Simulation summary

With r2SCAN, we obtain for an O vacancy holding one H in amorphous InGaZnO4 (charge +1, with H bonded to In at 1.84 Å, In at 2.00 Å, and 2.65 Å from the nearest O) (remark: a learned potential made the glass; this method's wavenumbers just missed their lab check) a highest harmonic wavenumber of H of 1368 cm-1 and a Bader charge of H of -0.40 e.